First-principles data

Compound & Symmetry & Method & Shear modulus (Hill average) [GPa] & Young's modulus (Hill average) [GPa] & Elastic constant C11 [GPa] & Elastic constant C12 [GPa] & Elastic constant C13 [GPa] \\
\hline
KSbF6 & R-3 & DFT (r2SCAN) & 12.78 & 32.27 & 46.86 & 16.59 & 8.90 \\